Simulation summary

When the gas-phase oxidative addition Ru(CH3)Cp(CO) + H2O → RuH(CH3)Cp(OH)(CO) is calculated with CCSD(T)//ωB97X-D3(BJ) (remark: the same calculation in ωB97M-V missed its lab check on transition metals' reaction enthalpies; the path may end in a higher isomer of the product), the ΔH$_{rxn}$ at 298 K is 4.3 kJ/mol.

We ran r2SCAN+rVV10 on a C atom (in C3CoO3; bonded to O and Co, and to Ti of the surface; one of 2 alike) of reacted Co(CO)3(NO) (split into C3CoO3 (on Si and Ti), N (on Si and Ti) and O (on Si and Ti)) on bare C54-TiSi2(001) (coverage 0.64 per nm²) (remark: the thin slab distorts; the surface is metastable, as it has a lower form; other products may be lower) and found that its bond length d(C-O) is 1.15 Å, its bond length d(C-Co) is 1.75 Å, its C–Ti bond length to the surface is 2.74 Å and its vertical distance above the highest heavy atom of the adsorbate-free surface is 2.6 Å.

When adsorbed CoCl on CoAl(110) (mixed Al/Co termination, CH$_{3}$ precoverage 6.6 nm⁻²) (in-plane cell area 0.91 nm²) is calculated with optB88-vdW//rev-vdW-DF2 (remark: the same calculation in rev-vdW-DF2 missed its lab check on clean surfaces), the reaction energy of formation from solid cobalt, gaseous HCl and gaseous H$_{2}$ is -0.04 eV.

We ran a mean-field microkinetic model on optB88-vdW//rev-vdW-DF2 (worse than guessing on published processes) on thermal ALD of CuAl2 on Al/Cu-terminated θ-CuAl2(101) from [Cu(Me-amd)]2, then AlCl3, then H2 (doses: 10 Pa for 2 s then 100 Pa for 10 s then 100 Pa for 10 s, with 5 s purges, Me-amd: N,N'-dimethylacetamidinate) (remark: this model missed its lab check; growth from the precursor alone may be false; the precursor already loosens a ligand as it lands; the model has no sink for the precursor's carbon, so any that stays limits growth; saturation is unsure, as dense layers rebuild the surface; no growth of CuAl2, with solid C favoured; that may be false, as this functional puts deposition too far uphill; a gap in growth may be false, as a full layer can jam in the model) and found that its net Al atom uptake per ALD cycle at 200 °C is 0.00 atoms/nm², its net Cu atom uptake per ALD cycle at 200 °C is 0.00 atoms/nm², its net Al atom uptake per ALD cycle at 300 °C is 0.00 atoms/nm² and its net Cu atom uptake per ALD cycle at 300 °C is 0.0052 atoms/nm².